r²SCAN-D4//ωB97X-D3(BJ) predicts that the gas-phase dissociative electron attachment e⁻ + Ir(acac)3 → Ir(acac)2⁻ + acac (acac: acetylacetonato) (remark: not checked against measurements) has a thermodynamic threshold energy at 0 K of 2.26 eV. ωB97M-V//ωB97X-D3(BJ) predicts that dissociative ionization of gaseous MoF2Cl3 into MoF2Cl2 + Cl⁺ + 2 e⁻ by electron impact (remark: not checked against measurements) has a thermodynamic threshold energy at 0 K of 15.14 eV. PBE0-D3(BJ)//ωB97X-D3(BJ) predicts that the gas-phase ion-pair formation e⁻ + SiCl3(acac) → SiCl2(acac)⁺ + Cl⁻ + e⁻ (acac: acetylacetonato) (remark: not checked against measurements) has a thermodynamic threshold energy at 0 K of 5.39 eV. ωB97M-V//ωB97X-D3(BJ) predicts that the gas-phase dissociative ionization e⁻ + AsCl3 → AsCl2 + Cl⁺ + 2 e⁻ (remark: not checked against measurements) has a thermodynamic threshold energy at 0 K of 16.13 eV. r²SCAN-D4//ωB97X-D3(BJ) predicts that the gas-phase ion-pair formation e⁻ + GeI3 → GeI2⁺ + I⁻ + e⁻ (remark: not checked against measurements) has a thermodynamic threshold energy at 0 K of 7.04 eV. ωB97M-V//ωB97X-D3(BJ) gives the gas-phase dissociative ionization e⁻ + ZnEt(nBu) → Zn(nBu) + C2H5⁺ + 2 e⁻ (remark: not checked against measurements) a thermodynamic threshold energy at 0 K of 10.85 eV. ωB97M-V//ωB97X-D3(BJ) predicts that the process CaS(g) + e⁻ → Ca(g) + S⁺(g) + 2e⁻ (remark: not checked against measurements) has a thermodynamic threshold energy at 0 K of 13.66 eV. r²SCAN-D4//ωB97X-D3(BJ) gives the reaction ScBr2(NH2)(g) + e⁻ → ScBr(NH2)⁺(g) + Br(g) + 2e⁻ (remark: not checked against measurements) a thermodynamic threshold energy at 0 K of 11.02 eV. r²SCAN-D4//ωB97X-D3(BJ) predicts that the dipolar dissociation (DD) of an isolated (SiH3)2O molecule by electron impact to give SiH3⁻ and isomerized SiH3O⁺ (remark: not checked against measurements) has a thermodynamic threshold energy at 0 K of 10.27 eV. B2GP-PLYP-D3(BJ)//ωB97X-D3(BJ) predicts that the gas-phase dissociative ionization e⁻ + Ta(NtBu)(NMe2)3 → Ta(NMe2)3 + NtBu⁺ (rearranged) + 2 e⁻ (remark: not checked against measurements) has a thermodynamic threshold energy at 0 K of 12.43 eV. B2GP-PLYP-D3(BJ)//ωB97X-D3(BJ) predicts that the gas-phase dissociative ionization e⁻ + MoO(Me-amd) → MoO⁺ + Me-amd + 2 e⁻ (Me-amd: N,N'-dimethylacetamidinato) (remark: not checked against measurements; a ground state's spin is unsure) has a thermodynamic threshold energy at 0 K of 12.22 eV. CCSD(T)//ωB97X-D3(BJ) gives the gas-phase ion-pair formation e⁻ + H3PO4 → PO(OH)2⁺ + OH⁻ + e⁻ (parent molecule: phosphoric acid) (remark: not checked against measurements) a thermodynamic threshold energy at 0 K of 11.48 eV. CCSD(T)//ωB97X-D3(BJ) gives dissociative electron attachment to gas-phase NiClBr yielding NiCl⁻ + Br (remark: not checked against measurements; a ground state's spin is unsure) a thermodynamic threshold energy at 0 K of 1.95 eV. B2GP-PLYP-D3(BJ)//ωB97X-D3(BJ) gives the gas-phase dissociative ionization e⁻ + GeCpCl3 → GeCpCl2⁺ + Cl + 2 e⁻ (remark: not checked against measurements) a thermodynamic threshold energy at 0 K of 10.96 eV. r²SCAN-D4//ωB97X-D3(BJ) gives the gas-phase dissociative ionization e⁻ + TaCl4(OiPr) → TaCl3(OiPr)⁺ + Cl + 2 e⁻ (remark: not checked against measurements) a thermodynamic threshold energy at 0 K of 10.17 eV. CCSD(T)//ωB97X-D3(BJ) predicts that dissociative electron attachment to gas-phase SiCl2(NH2) yielding Cl⁻ and SiCl(NH2) (remark: not checked against measurements) has a thermodynamic threshold energy at 0 K of -0.88 eV.